First-principles data

Task: estimate the r2SCAN meta-GGA result for hexagonal ScTa₃O₆ (P-62m).
Answer: shear modulus 109 GPa and Young's modulus 274 GPa

Task: estimate the r2SCAN meta-GGA result for trigonal Sc₂NH₂ (P-3m1).
Answer: shear modulus 108 GPa and Young's modulus 259 GPa

Task: estimate the r2SCAN meta-GGA result for hexagonal AgGa₂AsS₂ (P6₃mc).
Answer: shear modulus 30 GPa and Young's modulus 78 GPa

Task: estimate the r2SCAN meta-GGA result for orthorhombic BaTi₂Ge₂Te₃ (Cmcm).
Answer: shear modulus 22 GPa and Young's modulus 56 GPa

Q: What does r2SCAN+rVV10 give for monoclinic In₃AsTe₃ (Cm)?
A: The shear modulus is 18 GPa and the Young's modulus is 45 GPa.

Task: estimate the r2SCAN meta-GGA result for cubic K₄Tl₄Al₆Si₆O₂₄ClF (P23).
Answer: shear modulus 31 GPa and Young's modulus 82 GPa

Q: What does r2SCAN+rVV10 give for rhombohedral PrNdTe₂ (R-3m)?
A: The shear modulus is 25 GPa and the Young's modulus is 66 GPa.

Q: What does DFT-LDA give for rhombohedral CoBe₆ (R-3)?
A: The shear modulus is 56 GPa and the Young's modulus is 150 GPa.

Q: What does r2SCAN meta-GGA give for tetragonal Zn₂PtO₄ (P4₁22)?
A: The shear modulus is 59 GPa and the Young's modulus is 160 GPa.

Task: estimate the r2SCAN meta-GGA result for rhombohedral CaTaN₂ (R-3m).
Answer: shear modulus 158 GPa and Young's modulus 381 GPa

Q: What does r2SCAN meta-GGA give for Sr3Ti2Ge(BO3)6 (P-1)?
A: The shear modulus is 57 GPa and the Young's modulus is 148 GPa.

Q: What does r2SCAN meta-GGA give for monoclinic Ca₂Sn₃O₈ (C2/m)?
A: The shear modulus is 63 GPa and the Young's modulus is 162 GPa.

Q: What does r2SCAN meta-GGA give for trigonal Ga₄OSe₄ (P-3m1)?
A: The shear modulus is 14 GPa and the Young's modulus is 36 GPa.

Q: What does r2SCAN+rVV10 give for CsRu(CN)3 (I-43m)?
A: The shear modulus is 29 GPa and the Young's modulus is 78 GPa.

Q: What does r2SCAN meta-GGA give for rhombohedral In₆MoO₁₂ (R3)?
A: The shear modulus is 63 GPa and the Young's modulus is 166 GPa.

Q: What does r2SCAN meta-GGA give for triclinic In₄B₉Se₉ (P-1)?
A: The shear modulus is 6 GPa and the Young's modulus is 15 GPa.